First-principles data

rhombohedral Cu1 Pd4 Sc2 Sn1 (R-3m) by r²SCAN => real permittivity ε′ at 633 nm -2.9, Im(ε) at 633 nm 8.8
monoclinic As2 Pd8 Sn1 (C2/m) by r²SCAN => absorption cross section per unit volume of a small sphere in water from 400 to 700 nm 21 μm²/μm³, absorption cross section per unit volume of a small sphere in water from 700 to 1350 nm 5.8 μm²/μm³
monoclinic Cs3 O3 P1 S1 (P2_1/m) by r²SCAN => slope of Eg versus pressure 239 meV/GPa, calculated band gap volume deformation potential -6.07 eV, calculated direct-gap volume deformation potential aV -6.07 eV, hydrostatic bulk modulus 25.4 GPa
tetragonal K1 Li1 Mg1 S2 (I-4m2) by r²SCAN => splitting of the top two valence bands 0.25 eV
CaPt5 (P6/mmm) by r²SCAN => Ca-site Vzz 3.25 ×10²¹ V/m², EFG asymmetry parameter η at the Ca site 0.00, magnitude of the Ca quadrupole coupling constant 3.20 MHz, highest Ca NQR frequency 0.686 MHz
monoclinic As1 Ce1 O3 (P2_1/c) by r2SCAN+U shifted to the HSE06 gap => refractive index nb at 589 nm 2.00, index of refraction at 34° to the a-axis for a wavelength of 589 nm 2.01, refractive index (589 nm, 47° from c) 2.05
double perovskite Ba2YSbO6 (Fm-3m) by r²SCAN => Ba-site Vzz 0.00 ×10²¹ V/m², Y-site Vzz 0.00 ×10²¹ V/m², Sb-site Vzz 0.00 ×10²¹ V/m², O-site Vzz 6.53 ×10²¹ V/m², EFG asymmetry parameter η at the O site 0.00, magnitude of the O quadrupole coupling constant 4.04 MHz
monoclinic Am1 O4 P1 (P2_1/c) by r²SCAN => Am magnetic moment 5.54 μ_B
SrYCuSe3 (Pnma) by r²SCAN => m*h,b 0.49 mₑ, effective mass of holes in the a direction 1.1 mₑ, hole effective mass along c 2.3 mₑ
cubic Pd1 S4 Ti2 (Fd-3m) by r²SCAN => Pd 4d PDOS per atom integrated over occupied states 9.1, occupied Pd 4d band center relative to the Fermi level -2.45 eV, Ti 3d PDOS per atom integrated over occupied states 2.6, occupied Ti 3d band center relative to the Fermi level -3.20 eV, S 3p PDOS per atom integrated over occupied states 4.6, occupied S 3p band center relative to the Fermi level -4.04 eV
monoclinic Al1 Cu1 V2 (P2_1/m) by r²SCAN => average Bader charge of V 0.24 e, average Bader charge of Cu -1.25 e, average Bader charge of Al 0.78 e
monoclinic K1 O12 P4 V1 (C2/m) by r2SCAN+U => K 3p PDOS per atom integrated over occupied states 6.0, potassium 3p band centre (filled states only, valence band top at zero) -11.89 eV, V 3d PDOS per atom integrated over occupied states 3.0, vanadium 3d band centre (filled states only, valence band top at zero) -2.17 eV, P 3p PDOS per atom integrated over occupied states 1.0, phosphorus 3p band centre (filled states only, valence band top at zero) -6.93 eV